First-principles data

With r2SCAN, we obtain for Rb2Be(SO4)2·2H2O in P21/c a 4p orbital population per Rb atom (occupied states) of 6.0, a centroid of the occupied Rb 4p PDOS (E_VBM = 0) of -8.24 eV, a 1s orbital population per H atom (occupied states) of 0.4, a centroid of the occupied H 1s PDOS (E_VBM = 0) of -7.61 eV, a 3p orbital population per S atom (occupied states) of 1.2 and a centroid of the occupied S 3p PDOS (E_VBM = 0) of -5.94 eV.
With r2SCAN, we obtain for orthorhombic BHf₂N in Cmcm a 5d orbital population per Hf atom (occupied states) of 2.7, a mean energy of the filled hafnium 5d states measured from the Fermi level of -3.68 eV, a 2p orbital population per B atom (occupied states) of 2.5, a mean energy of the filled boron 2p states measured from the Fermi level of -4.09 eV, a 2p orbital population per N atom (occupied states) of 4.1 and a mean energy of the filled nitrogen 2p states measured from the Fermi level of -5.89 eV.
Calculations on monoclinic BiLa₄SbTe₂ in P2/m with r²SCAN+rVV10 yield a 5d orbital population per La atom (occupied states) of 2.1, a 4f orbital population per La atom (occupied states) of 0.2, a mean energy of the filled lanthanum 4f states measured from the Fermi level of -1.96 eV, a 6s orbital population per Bi atom (occupied states) of 1.5, a mean energy of the filled bismuth 6s states measured from the Fermi level of -10.89 eV and a 6p orbital population per Bi atom (occupied states) of 3.7.
With r²SCAN+rVV10, we obtain for monoclinic GeK₂S₂Te in C2/m a 3p orbital population per K atom (occupied states) of 6.0, a centroid of the occupied K 3p PDOS (E_VBM = 0) of -13.49 eV, a 4s orbital population per Ge atom (occupied states) of 1.2, a centroid of the occupied Ge 4s PDOS (E_VBM = 0) of -9.73 eV, a 4p orbital population per Ge atom (occupied states) of 2.3 and a 5s orbital population per Te atom (occupied states) of 1.8.
Calculations on tetragonal AgGa₁₀La₂ in I4/mmm with r2SCAN yield a 4s orbital population per Ga atom (occupied states) of 1.0, a mean energy of the filled gallium 4s states measured from the Fermi level of -6.88 eV, a 4p orbital population per Ga atom (occupied states) of 2.1 and a mean energy of the filled gallium 4p states measured from the Fermi level of -3.73 eV.
With r2SCAN, we obtain for cubic BiPdSe in P2₁3 a 6s orbital population per Bi atom (occupied states) of 1.8, a mean energy of the filled bismuth 6s states measured from the Fermi level of -10.97 eV, a 6p orbital population per Bi atom (occupied states) of 2.8, a mean energy of the filled bismuth 6p states measured from the Fermi level of -3.36 eV, a 4d orbital population per Pd atom (occupied states) of 9.2 and a mean energy of the filled palladium 4d states measured from the Fermi level of -3.24 eV.
With r2SCAN, we obtain for langasite-type Ba₃Ga₃O₁₄Si₂Ta a 5p orbital population per Ba atom (occupied states) of 5.9, a centroid of the occupied Ba 5p PDOS (E_VBM = 0) of -9.86 eV, a 4s orbital population per Ga atom (occupied states) of 0.5, a centroid of the occupied Ga 4s PDOS (E_VBM = 0) of -5.70 eV, a 4p orbital population per Ga atom (occupied states) of 0.8 and a centroid of the occupied Ga 4p PDOS (E_VBM = 0) of -3.39 eV.
Calculations on monoclinic C₁₀H₈BrNO₃ in P2₁ with r²SCAN+rVV10 yield a 2p orbital population per C atom (occupied states) of 2.7, a centroid of the occupied C 2p PDOS (E_VBM = 0) of -5.39 eV, a 1s orbital population per H atom (occupied states) of 0.7, a centroid of the occupied H 1s PDOS (E_VBM = 0) of -5.96 eV, a 2p orbital population per O atom (occupied states) of 4.4 and a centroid of the occupied O 2p PDOS (E_VBM = 0) of -3.57 eV.
With r²SCAN+rVV10, we obtain for hexagonal IrSb₂Y₆ in P6̄2m a 5p orbital population per Sb atom (occupied states) of 3.9 and a mean energy of the filled antimony 5p states measured from the Fermi level of -3.17 eV.
Calculations on monoclinic AsBaS₂ in C2 with r²SCAN+rVV10 yield a 5p orbital population per Ba atom (occupied states) of 6.0, a centroid of the occupied Ba 5p PDOS (E_VBM = 0) of -12.61 eV, a 4s orbital population per As atom (occupied states) of 1.7, a centroid of the occupied As 4s PDOS (E_VBM = 0) of -10.54 eV, a 4p orbital population per As atom (occupied states) of 3.1 and a 3p orbital population per S atom (occupied states) of 4.9.
With r²SCAN+rVV10, we obtain for monoclinic AcLa₂Te₆Tl₃ in C2/m a 6s orbital population per Tl atom (occupied states) of 1.9, a centroid of the occupied Tl 6s PDOS (E_VBM = 0) of -4.84 eV, a 6p orbital population per Tl atom (occupied states) of 1.0, a 5d orbital population per La atom (occupied states) of 1.8, a 4f orbital population per La atom (occupied states) of 0.2 and a centroid of the occupied La 4f PDOS (E_VBM = 0) of -1.44 eV.
Calculations on Ba2Fe11Ge2O22 in P-3m1 with r²SCAN+U yield a 5p orbital population per Ba atom (occupied states) of 5.9, a mean energy of the filled barium 5p states measured from the Fermi level of -12.59 eV, a 3d orbital population per Fe atom (occupied states) of 5.7, a mean energy of the filled iron 3d states measured from the Fermi level of -7.21 eV, a 4s orbital population per Ge atom (occupied states) of 0.5 and a mean energy of the filled germanium 4s states measured from the Fermi level of -9.08 eV.
Calculations on orthorhombic Al₂CuZr₅ in Pbam with r2SCAN yield a 4d orbital population per Zr atom (occupied states) of 3.1, a mean energy of the filled zirconium 4d states measured from the Fermi level of -1.54 eV, a 3d orbital population per Cu atom (occupied states) of 9.7, a mean energy of the filled copper 3d states measured from the Fermi level of -3.11 eV, a 3p orbital population per Al atom (occupied states) of 2.4 and a mean energy of the filled aluminum 3p states measured from the Fermi level of -2.16 eV.
Calculations on honeycomb layered Co₂Na₃O₆Sb with r²SCAN+U yield a 3d orbital population per Co atom (occupied states) of 7.2, a centroid of the occupied Co 3d PDOS (E_VBM = 0) of -2.61 eV, a 5s orbital population per Sb atom (occupied states) of 0.7, a centroid of the occupied Sb 5s PDOS (E_VBM = 0) of -8.35 eV, a 5p orbital population per Sb atom (occupied states) of 1.1 and a centroid of the occupied Sb 5p PDOS (E_VBM = 0) of -5.21 eV.
With r2SCAN, we obtain for rhombohedral C₄NSc₈ in R3̄m a 3d orbital population per Sc atom (occupied states) of 1.7, a mean energy of the filled scandium 3d states measured from the Fermi level of -2.07 eV, a 2p orbital population per C atom (occupied states) of 3.5, a mean energy of the filled carbon 2p states measured from the Fermi level of -2.11 eV, a 2p orbital population per N atom (occupied states) of 4.3 and a mean energy of the filled nitrogen 2p states measured from the Fermi level of -3.12 eV.
Calculations on orthorhombic LaNNi₂Sn in Cmcm with r2SCAN yield a 5s orbital population per Sn atom (occupied states) of 1.4, a mean energy of the filled tin 5s states measured from the Fermi level of -8.02 eV, a 5p orbital population per Sn atom (occupied states) of 2.9, a mean energy of the filled tin 5p states measured from the Fermi level of -3.12 eV, a 2p orbital population per N atom (occupied states) of 4.1 and a mean energy of the filled nitrogen 2p states measured from the Fermi level of -3.66 eV.
Calculations on hexagonal Hf₆PtSn₂ in P6̄2m with r2SCAN yield a 5p orbital population per Sn atom (occupied states) of 3.0 and a mean energy of the filled tin 5p states measured from the Fermi level of -3.06 eV.
With r2SCAN, we obtain for monoclinic CdCu₂GeS₂Te₂ in C2 a 3d orbital population per Cu atom (occupied states) of 9.8, a centroid of the occupied Cu 3d PDOS (E_VBM = 0) of -2.11 eV, a 4d orbital population per Cd atom (occupied states) of 10, a centroid of the occupied Cd 4d PDOS (E_VBM = 0) of -9.09 eV, a 4s orbital population per Ge atom (occupied states) of 1.4 and a centroid of the occupied Ge 4s PDOS (E_VBM = 0) of -10.03 eV.
Calculations on tetragonal CsMg₂NaSb₂ in P4mm with r²SCAN+rVV10 yield a 5p orbital population per Cs atom (occupied states) of 6.0, a centroid of the occupied Cs 5p PDOS (E_VBM = 0) of -9.26 eV, a 5s orbital population per Sb atom (occupied states) of 1.8, a centroid of the occupied Sb 5s PDOS (E_VBM = 0) of -8.42 eV, a 5p orbital population per Sb atom (occupied states) of 4.8 and a centroid of the occupied Sb 5p PDOS (E_VBM = 0) of -1.49 eV.
With r2SCAN, we obtain for wadeite (K₂O₉Si₃Zr) a 3p orbital population per K atom (occupied states) of 6.0, a centroid of the occupied K 3p PDOS (E_VBM = 0) of -11.43 eV, a 4d orbital population per Zr atom (occupied states) of 1.7, a centroid of the occupied Zr 4d PDOS (E_VBM = 0) of -3.05 eV, a 3p orbital population per Si atom (occupied states) of 0.9 and a centroid of the occupied Si 3p PDOS (E_VBM = 0) of -4.06 eV.
With r2SCAN, we obtain for HfZrSbAs in P-3m1 a 5p orbital population per Sb atom (occupied states) of 3.7, a mean energy of the filled antimony 5p states measured from the Fermi level of -3.18 eV, a 4s orbital population per As atom (occupied states) of 1.5, a mean energy of the filled arsenic 4s states measured from the Fermi level of -12.18 eV, a 4p orbital population per As atom (occupied states) of 3.7 and a mean energy of the filled arsenic 4p states measured from the Fermi level of -4.26 eV.
Calculations on orthorhombic InSe₃YZn in Pnma with r²SCAN+rVV10 yield a 4d orbital population per Y atom (occupied states) of 1.9, a 3d orbital population per Zn atom (occupied states) of 10, a centroid of the occupied Zn 3d PDOS (E_VBM = 0) of -7.24 eV, a 5s orbital population per In atom (occupied states) of 1.9, a centroid of the occupied In 5s PDOS (E_VBM = 0) of -3.06 eV and a 5p orbital population per In atom (occupied states) of 0.9.
With r2SCAN, we obtain for NbVCo2Ge2 in Pm a 4s orbital population per Ge atom (occupied states) of 1.4, a centroid of the occupied Ge 4s PDOS (E_VBM = 0) of -8.92 eV, a 4p orbital population per Ge atom (occupied states) of 3.1 and a centroid of the occupied Ge 4p PDOS (E_VBM = 0) of -2.95 eV.
Calculations on tetragonal Ga₅IrU in P4/mmm with r2SCAN yield a 4s orbital population per Ga atom (occupied states) of 1.0, a mean energy of the filled gallium 4s states measured from the Fermi level of -6.51 eV, a 4p orbital population per Ga atom (occupied states) of 1.9 and a mean energy of the filled gallium 4p states measured from the Fermi level of -3.54 eV.